At the r²SCAN level, the (11-20) surface of Pb2CdSTe2 in P-3m1 (6.5 Å film) shows a VBM depth below vacuum of 4.72 eV. At the HSE06+D3 level, an ultrathin sheet of monoclinic Ge₂PtSe₂Te₂ in C2/m, monoclinic (1-layer) shows a VBM depth below vacuum of 5.91 eV. According to r²SCAN, cubic AcOH(110) surface in F-43m, cubic (film thickness 8.3 Å) has a VBM depth below vacuum of 4.33 eV. According to HISS+SOC, an ultrathin sheet of trigonal Sn₂ZrS₆ in P-31m, trigonal (2 monolayers) has a VBM depth below vacuum of 7.88 eV. At the GGA-PBEsol level, a thin (100)-oriented layer of Ba₂OHI (thickness ≈ 12 Å, indices referred to the ordered cell) shows a VBM depth below vacuum of 4.51 eV. According to r²SCAN, the (100) surface of Ga4AlSb5 in I-4 (14.5 Å film) has a VBM depth below vacuum of 4.96 eV. According to rVV10, an ultrathin sheet of rhombohedral HfS₂ (hafnium(IV) sulfide) in R-3m, rhombohedral (2 monolayers) has a VBM depth below vacuum of 6.52 eV. At the HSE level, Sc substituting for La in a sheet of LaTlI (1 in 8) (remark: doubtful) shows a VBM depth below vacuum of 4.18 eV.